Calculated properties

ε-Cu3Sn in Pmmn, with the a axis shorter than b by r2SCAN with spin–orbit coupling (remark: not checked against measurements) → Sharvin conductance per unit area through the (001) plane 0.729 ×10¹⁵ S/m², Sharvin conductance per unit area through the (100) plane 0.741 ×10¹⁵ S/m², Sharvin conductance per unit area through the (010) plane 0.791 ×10¹⁵ S/m², Sharvin conductance per unit area through the (110) plane 0.790 ×10¹⁵ S/m², Sharvin conductance per unit area through the (101) plane 0.778 ×10¹⁵ S/m², Sharvin conductance per unit area through the (011) plane 0.752 ×10¹⁵ S/m²
rock-salt-structured MgO with Mg-site Be substitution (1 in 16 f.u.), (111) film at -2% biaxial strain, space group Cm, pseudocubic axes a ≤ b ≤ c by PBEsol on r2SCAN+rVV10 geometries (remark: this method missed its lab check) → ion-clamped dielectric constant in the a direction 3.15, clamped-ion permittivity along the b axis 3.15, electronic (ion-clamped) permittivity along c 3.16
free pair of neutral nickel and rubidium atoms, lowest-energy electronic solution found, classical scattering integral over the repulsive part of the pair potential, energy as ECM by scalar-relativistic r2SCAN (remark: not checked against measurements) → transport cross-section σtr at E = 100 eV 3.69 Å², transport cross-section σtr at E = 300 eV 2.36 Å², transport cross-section σtr at E = 1000 eV 1.34 Å², transport cross-section σtr at E = 3000 eV 0.691 Å²
the reaction Ru(CH2CHCHCH2)(PhEt)(g) + H2(g) → Ru(s) + PhEt(g) + 2 C2H4(g), PhEt: ethylbenzene by RPBE//rev-vdW-DF2 (remark: this method missed its lab check, putting depositions too far uphill) → electronic energy change of the reaction, ΔE -1.29 eV, reaction free energy at 200 °C with each gas at 1 bar -2.24 eV, reaction free energy at 300 °C with each gas at 1 bar -2.46 eV, reaction free energy at 400 °C with each gas at 1 bar -2.67 eV
low-density a-InGaZnO4 (4.75 g/cm³) with interstitial H, averaged over all O with 2 In and 1 Zn nearest neighbours by r²SCAN (remark: a learned potential made the glass; not checked against measurements) → ΔE_site relative to the average oxygen site (charge +1) -0.25 eV
tetragonal perovskite PbTiO3, interstitial Cu, atoms exchanged with reservoirs of the pure elements by rev-vdW-DF2 with HSE06 band edges (remark: a lower state may be missing; not checked against measurements) → formation energy with the Fermi level at midgap 2.00 eV, favored charge state for the Fermi level at the gap center 1 e
gaseous GeMe3(CF3), name: trimethyl(trifluoromethyl)germane by ωB97M-V//ωB97X-D3(BJ) → C(2p) character of the hole left by vertical ionisation 33 %, F(2p) character of the hole left by vertical ionisation 31 %, Ge(4p) character of the hole left by vertical ionisation 18 %, C(2s) character of the hole left by vertical ionisation 10 %, H(1s) character of the hole left by vertical ionisation 6 %, RMS radius of the orbital vacated by vertical ionization 1.9 Å
Ir deposition on Ir(111) by thermal ALD with sequential exposures to the amidinate Ir(Me-amd)(CO)2 and to Si2H6, doses: 10 Pa for 2 s then 100 Pa for 10 s, with 5 s purges, Me-amd: N,N'-dimethylacetamidinate by a mean-field microkinetic model on optB88-vdW//rev-vdW-DF2 (worse than guessing on published processes) (remark: this model missed its lab check; the model has no sink for the precursor's carbon, so any that stays limits growth; no growth of Ir, with solid Si3N4 favoured; that may be false, as this functional puts deposition too far uphill) → net growth per cycle (GPC) of Ir at 100 °C 0.089 atoms/nm²
hydrolysis of the In–P bond in the InP cluster model In(OH)2(H2O)-PH2 by H2O in aqueous solution, +4 explicit H2O, pure H2O, hydrolysis by r2SCAN-D4/SMD//B3LYP-D4 (remark: this method missed its lab check; no saddle was found, so a constrained structure stands in for it; includes the metal's uptake of water; the metal may hold too few waters) → G(TS2) − G(separated reactants) for the In–P bond-breaking step at 25 °C 105.2 kJ mol⁻¹
3C-SiC in F-43m, In on C's site, charge +2, 3 unpaired electrons by HSE06 (partly with r2SCAN force constants) + T-matrix (remark: not checked against measurements; the defect's scattering is probably a little low; a weak resonance can come from the cell's size; leaves out scattering by the defect's spin or reorientation; from a small supercell, whose images affect the defect strongly) → resonance frequency for phonon scattering 2.9 THz
Al3 Sc1 in Pm-3m, #221, off-center H_Al by r²SCAN → point-defect relaxation volume from a 216-site supercell calculation -0.7 Å3, d_min(defect–Al) 1.78 Å, off-centre displacement of the H defect atom from its site 1.44 Å, QTAIM charge of the H defect atom -0.82 e
gaseous FeF2(CO)2, name: dicarbonyldifluoroiron by ωB97M-V//ωB97X-D3(BJ) → Fe(3d) character of the hole left by vertical ionisation 88 %, C(2p) character of the hole left by vertical ionisation 5 %, RMS radius of the orbital vacated by vertical ionization 1.1 Å